Simulation summary

[HSE06 with spin-orbit coupling] hexagonal KNbO2 (P63/mmc, hexagonal): calculated VBM–CBM gap = 1.83 eV
[DFT-r2SCAN] Cs12O3Te2 (Pm): calculated VBM–CBM gap = 0.00 eV